1. Cd5Te4S [R3m]: Boltzmann equation in r²SCAN+rVV10 proportion of κL due to wave-like phonon tunnelling at 300 K (Boltzmann equation, r2SCAN) 3.54 %, ratio of largest to smallest principal lattice thermal conductivity at 300 K from the phonon Boltzmann equation at the r²SCAN level 1.11, smallest eigenvalue of the κL tensor at 300 K (r2SCAN-BTE) 2.91 W/m-K, ⟨Γ/ω⟩ (phonon BTE, r2SCAN, 300 K) 3.32 %, directionally averaged lattice thermal conductivity κL at 300 K from the r2SCAN phonon BTE 3.13 W/m-K
2. GaN [R3m]: Boltzmann equation in r²SCAN proportion of κL due to wave-like phonon tunnelling at 300 K (Boltzmann equation, r2SCAN) 0.13 %, ratio of largest to smallest principal lattice thermal conductivity at 300 K from the phonon Boltzmann equation at the r²SCAN level 1.04, lowest directional κL at 300 K (r2SCAN) 184.5 W/m-K, ⟨Γ/ω⟩ (phonon BTE, r2SCAN, 300 K) 0.16 %, directionally averaged lattice thermal conductivity κL at 300 K from the r2SCAN phonon BTE 189.81 W/m-K [measured: GaN (P63mc): thermal conductivity = 2.3 W/(cm K) (bulk)]
3. tetragonal CdCu2GeSe4: Boltzmann equation in r²SCAN proportion of κL due to wave-like phonon tunnelling at 300 K (Boltzmann equation, r2SCAN) 2.88 %, r2SCAN anisotropy ratio (max/min) of the lattice thermal conductivity κL at 300 K 1.1, lowest directional κL at 300 K (r2SCAN) 3.85 W/m-K, mean phonon Γ/ω (r2SCAN, 300 K) 3.8 %, directionally averaged lattice thermal conductivity κL at 300 K from the r2SCAN phonon BTE 4.15 W/m-K
4. CdAlGe3Si3AsS [Cm]: Boltzmann equation in r²SCAN proportion of κL due to wave-like phonon tunnelling at 300 K (Boltzmann equation, r2SCAN) 0.60 %, ratio of largest to smallest principal lattice thermal conductivity at 300 K from the phonon Boltzmann equation at the r²SCAN level 2.07, smallest eigenvalue of the κL tensor at 300 K (r2SCAN-BTE) 9.25 W/m-K, ⟨Γ/ω⟩ (phonon BTE, r2SCAN, 300 K) 0.57 %, average lattice thermal conductivity at 300 K (r2SCAN) 13.5 W/m-K
5. AlLu3SrSiO9 [P21/c]: Boltzmann equation in r²SCAN proportion of κL due to wave-like phonon tunnelling at 300 K (Boltzmann equation, r2SCAN) 28.00 %, mean phonon Γ/ω (r2SCAN, 300 K) 3.9 %, average lattice thermal conductivity at 300 K (r2SCAN) 1.9 W/m-K
6. γ-In2Se3: Boltzmann equation in r²SCAN+rVV10 proportion of κL due to wave-like phonon tunnelling at 300 K (Boltzmann equation, r2SCAN) 12.14 %, ratio of largest to smallest principal lattice thermal conductivity at 300 K from the phonon Boltzmann equation at the r²SCAN level 1.03, smallest eigenvalue of the κL tensor at 300 K (r2SCAN-BTE) 1.24 W/m-K, ⟨Γ/ω⟩ (phonon BTE, r2SCAN, 300 K) 2.99 %, directionally averaged lattice thermal conductivity κL at 300 K from the r2SCAN phonon BTE 1.27 W/m-K, average lattice thermal conductivity at 300 K for a grain size of 20 nm (r2SCAN+rVV10) 0.470 W/m-K [measured: In2Se3 (α1, hexagonal): thermal conductivity = 1.05 W/(m K) (300 K, lattice part)]
7. Rh2Al4O9 [P63/mcm]: Boltzmann equation in r²SCAN proportion of κL due to wave-like phonon tunnelling at 300 K (Boltzmann equation, r2SCAN) 2.36 %, ratio of largest to smallest principal lattice thermal conductivity at 300 K from the phonon Boltzmann equation at the r²SCAN level 1.47, smallest eigenvalue of the κL tensor at 300 K (r2SCAN-BTE) 23.90 W/m-K, ⟨Γ/ω⟩ (phonon BTE, r2SCAN, 300 K) 0.85 %, average lattice thermal conductivity at 300 K (r2SCAN) 31.3 W/m-K
8. Co2ZnO4 [R3m]: Boltzmann equation in r²SCAN proportion of κL due to wave-like phonon tunnelling at 300 K (Boltzmann equation, r2SCAN) 1.45 %, ⟨Γ/ω⟩ (phonon BTE, r2SCAN, 300 K) 0.90 %
9. InAuSiTe4 [C2]: Boltzmann equation in r²SCAN+rVV10 proportion of κL due to wave-like phonon tunnelling at 300 K (Boltzmann equation, r2SCAN) 4.30 %, ratio of largest to smallest principal lattice thermal conductivity at 300 K from the phonon Boltzmann equation at the r²SCAN level 3.91, smallest eigenvalue of the κL tensor at 300 K (r2SCAN-BTE) 0.43 W/m-K, ⟨Γ/ω⟩ (phonon BTE, r2SCAN, 300 K) 2.63 %, directionally averaged lattice thermal conductivity κL at 300 K from the r2SCAN phonon BTE 1.02 W/m-K
10. Ba2GeSb4S10 [P42/mbc]: Boltzmann equation in r²SCAN+rVV10 proportion of κL due to wave-like phonon tunnelling at 300 K (Boltzmann equation, r2SCAN) 39.18 %, ⟨Γ/ω⟩ (phonon BTE, r2SCAN, 300 K) 4.77 %
11. KNbMo2Si6N12 [P63/mcm]: Boltzmann equation in r²SCAN proportion of κL due to wave-like phonon tunnelling at 300 K (Boltzmann equation, r2SCAN) 2.08 %, r2SCAN anisotropy ratio (max/min) of the lattice thermal conductivity κL at 300 K 83.6, lowest directional κL at 300 K (r2SCAN) 0.95 W/m-K, mean phonon Γ/ω (r2SCAN, 300 K) 0.3 %, directionally averaged lattice thermal conductivity κL at 300 K from the r2SCAN phonon BTE 53.16 W/m-K
12. BaLaGa3O7 [Cmm2]: Boltzmann equation in r²SCAN proportion of κL due to wave-like phonon tunnelling at 300 K (Boltzmann equation, r2SCAN) 26.17 %, ratio of largest to smallest principal lattice thermal conductivity at 300 K from the phonon Boltzmann equation at the r²SCAN level 1.17, lowest directional κL at 300 K (r2SCAN) 1.70 W/m-K, ⟨Γ/ω⟩ (phonon BTE, r2SCAN, 300 K) 3.75 %, directionally averaged lattice thermal conductivity κL at 300 K from the r2SCAN phonon BTE 1.83 W/m-K
13. HfGeTe4 [Cmc21]: Boltzmann equation in r²SCAN+rVV10 proportion of κL due to wave-like phonon tunnelling at 300 K (Boltzmann equation, r2SCAN) 1.47 %, κL,max/κL,min (r2SCAN+vdW, 300 K) 6.7, smallest eigenvalue of the κL tensor at 300 K (r2SCAN-BTE) 0.96 W/m-K, mean fractional phonon linewidth ⟨Γ/ω⟩ at T = 300 K from vdW-corrected r²SCAN 1.2 %, directionally averaged lattice thermal conductivity κL at 300 K from the r2SCAN phonon BTE 3.28 W/m-K
14. YRhB2O6 [R32]: Boltzmann equation in r²SCAN proportion of κL due to wave-like phonon tunnelling at 300 K (Boltzmann equation, r2SCAN) 6.48 %, ⟨Γ/ω⟩ (phonon BTE, r2SCAN, 300 K) 1.49 %
15. GaBi2AsTe6 [R-3]: Boltzmann equation in r²SCAN+rVV10 proportion of κL due to wave-like phonon tunnelling at 300 K (Boltzmann equation, r2SCAN) 6.79 %, ratio of largest to smallest principal lattice thermal conductivity at 300 K from the phonon Boltzmann equation at the r²SCAN level 3.71, smallest eigenvalue of the κL tensor at 300 K (r2SCAN-BTE) 0.48 W/m-K, ⟨Γ/ω⟩ (phonon BTE, r2SCAN, 300 K) 1.57 %, directionally averaged lattice thermal conductivity κL at 300 K from the r2SCAN phonon BTE 1.36 W/m-K
16. PtMgO3 [P21/c]: Boltzmann equation in r²SCAN proportion of κL due to wave-like phonon tunnelling at 300 K (Boltzmann equation, r2SCAN) 1.58 %, ratio of largest to smallest principal lattice thermal conductivity at 300 K from the phonon Boltzmann equation at the r²SCAN level 1.52, smallest eigenvalue of the κL tensor at 300 K (r2SCAN-BTE) 13.07 W/m-K, ⟨Γ/ω⟩ (phonon BTE, r2SCAN, 300 K) 0.88 %, average lattice thermal conductivity at 300 K (r2SCAN) 16.0 W/m-K
17. greenockite (CdS): Boltzmann equation in r²SCAN+rVV10 proportion of κL due to wave-like phonon tunnelling at 300 K (Boltzmann equation, r2SCAN) 0.00 %, ratio of largest to smallest principal lattice thermal conductivity at 300 K from the phonon Boltzmann equation at the r²SCAN level 1.08, smallest eigenvalue of the κL tensor at 300 K (r2SCAN-BTE) 10.42 W/m-K, ⟨Γ/ω⟩ (phonon BTE, r2SCAN, 300 K) 0.90 %, mean phonon thermal conductivity κph at 300 K calculated using r2SCAN with van der Waals corrections 10.7 W/m-K [measured: thermal conductivity = 20 W/(m K) (300 K, approximate)]
18. Ba2Si3O8 [P21]: Boltzmann equation in r²SCAN proportion of κL due to wave-like phonon tunnelling at 300 K (Boltzmann equation, r2SCAN) 28.00 %, mean phonon Γ/ω (r2SCAN, 300 K) 3.0 %
19. AlGaSb2 [I-42d]: Boltzmann equation in r²SCAN+rVV10 proportion of κL due to wave-like phonon tunnelling at 300 K (Boltzmann equation, r2SCAN) 0.38 %, ratio of largest to smallest principal lattice thermal conductivity at 300 K from the phonon Boltzmann equation at the r²SCAN level 1.06, smallest eigenvalue of the κL tensor at 300 K (r2SCAN-BTE) 40.04 W/m-K, ⟨Γ/ω⟩ (phonon BTE, r2SCAN, 300 K) 0.43 %, mean phonon thermal conductivity κph at 300 K calculated using r2SCAN with van der Waals corrections 41.7 W/m-K
20. Zn2Si2SbAs3 [C2]: Boltzmann equation in r²SCAN proportion of κL due to wave-like phonon tunnelling at 300 K (Boltzmann equation, r2SCAN) 0.41 %, ratio of largest to smallest principal lattice thermal conductivity at 300 K from the phonon Boltzmann equation at the r²SCAN level 1.10, smallest eigenvalue of the κL tensor at 300 K (r2SCAN-BTE) 15.81 W/m-K, ⟨Γ/ω⟩ (phonon BTE, r2SCAN, 300 K) 0.53 %, directionally averaged lattice thermal conductivity κL at 300 K from the r2SCAN phonon BTE 16.52 W/m-K
21. stannite SnZnAg2S4: Boltzmann equation in r²SCAN proportion of κL due to wave-like phonon tunnelling at 300 K (Boltzmann equation, r2SCAN) 9.48 %, ratio of largest to smallest principal lattice thermal conductivity at 300 K from the phonon Boltzmann equation at the r²SCAN level 1.87, smallest eigenvalue of the κL tensor at 300 K (r2SCAN-BTE) 0.84 W/m-K, ⟨Γ/ω⟩ (phonon BTE, r2SCAN, 300 K) 4.04 %, directionally averaged lattice thermal conductivity κL at 300 K from the r2SCAN phonon BTE 1.33 W/m-K
22. NiHfSi [Pnma]: Boltzmann equation in r²SCAN proportion of κL due to wave-like phonon tunnelling at 300 K (Boltzmann equation, r2SCAN) 0.48 %, ⟨Γ/ω⟩ (phonon BTE, r2SCAN, 300 K) 0.59 %
23. GaGeAs [P3m1]: Boltzmann equation in r²SCAN+rVV10 proportion of κL due to wave-like phonon tunnelling at 300 K (Boltzmann equation, r2SCAN) 0.74 %, ratio of largest to smallest principal lattice thermal conductivity at 300 K from the phonon Boltzmann equation at the r²SCAN level 1.22, smallest eigenvalue of the κL tensor at 300 K (r2SCAN-BTE) 33.28 W/m-K, ⟨Γ/ω⟩ (phonon BTE, r2SCAN, 300 K) 0.52 %, mean phonon thermal conductivity κph at 300 K calculated using r2SCAN with van der Waals corrections 38.2 W/m-K
24. BeAg2GeO4 [I-4]: Boltzmann equation in r²SCAN proportion of κL due to wave-like phonon tunnelling at 300 K (Boltzmann equation, r2SCAN) 15.95 %, ratio of largest to smallest principal lattice thermal conductivity at 300 K from the phonon Boltzmann equation at the r²SCAN level 1.55, smallest eigenvalue of the κL tensor at 300 K (r2SCAN-BTE) 1.25 W/m-K, ⟨Γ/ω⟩ (phonon BTE, r2SCAN, 300 K) 4.20 %, directionally averaged lattice thermal conductivity κL at 300 K from the r2SCAN phonon BTE 1.71 W/m-K